First-principles data

crystal, space group, case, functional, remark, median mean free path of heat-carrying phonons [nm], median heat-carrier speed [km s⁻¹], thermal-conductivity-weighted median phonon lifetime [ps]
full-Heusler AlVFe2, -, at 600 K, DFT-r2SCAN, -, 29, 3.6, 9.1
triclinic La2GeO7C, "P-1, #2", at 300 K, DFT-r2SCAN, -, 16, 2.4, 6.0
CaAl2As2, R-3m, at 300 K, DFT-r2SCAN, -, 43, 2.8, 14
orthorhombic YLaSe3, "Pnma, #62", at 600 K, r2SCAN+rVV10, -, 6.9, 2.2, 2.8
orthorhombic ZnTbCsSe3, "Cmcm, #63", at 600 K, r2SCAN+rVV10, -, 6.5, 1.5, 4.6
trigonal GaSiS3, "P-31m, #162", at 300 K, r2SCAN+rVV10, -, 55, 3.1, 12
alpha-BeBr2, -, at 600 K, r2SCAN+rVV10, -, 4.1, 2.6, 2.0
orthorhombic Pd9Si2, "Pnma, #62", at 300 K, DFT-r2SCAN, -, 14, 2.0, 5.6
orthorhombic IrGd2O6, "P2_12_12_1, #19", at 600 K, DFT-r2SCAN, -, 30, 2.4, 11
rhombohedral MnMgCa3O6, "R-3c, #167", at 300 K, r2SCAN+U, -, 26, 4.3, 4.9
cubic Li2O, "Fm-3m, #225", at 600 K, DFT-r2SCAN, -, 3.6, 5.6, 0.64
parakeldyshite (ZrNa2Si2O7), -, at 300 K, DFT-r2SCAN, -, 6.4, 3.1, 2.0
rhombohedral AlGaO2, "R-3m, #166", at 600 K, DFT-r2SCAN, "These force constants put the top of the spectrum at 736 cm⁻¹, where frozen waves give 822, so the fit is doubtful", 14, 4.9, 2.5
orthorhombic BaCuCO3F2, "Pbcm, #57", at 300 K, DFT-r2SCAN, -, 15, 2.4, 4.7
Al2SnO4, Ama2, at 600 K, DFT-r2SCAN, -, 9.2, 2.7, 3.6
Mn2CoGa, Imm2, at 600 K, DFT-r2SCAN, -, 7.4, 2.7, 2.6
tetragonal ZrS, "P4/nmm, #129", at 600 K, DFT-r2SCAN, -, 3.8, 2.8, 1.3
NiAs-type MgTe, -, at 300 K, r2SCAN+rVV10, -, 14, 2.2, 6.0
monoclinic HgCu2SiSe2S2, "C2, #5", at 300 K, DFT-r2SCAN, -, 56, 2.0, 30
monoclinic MgPSe2S, "C2/m, #12", at 300 K, r2SCAN+rVV10, -, 68, 2.8, 21
CuSO4, Pnma, at 300 K, DFT-r2SCAN, -, 12, 2.7, 3.9
Co2PtS4, Fd-3m, at 300 K, DFT-r2SCAN, -, 86, 2.4, 29
K2CdCr2O8·2H2O, P-1, at 300 K, DFT-r2SCAN, -, 8.9, 2.1, 3.7
Ca6N2Se3, R-3c, at 300 K, DFT-r2SCAN, -, 24, 3.0, 7.1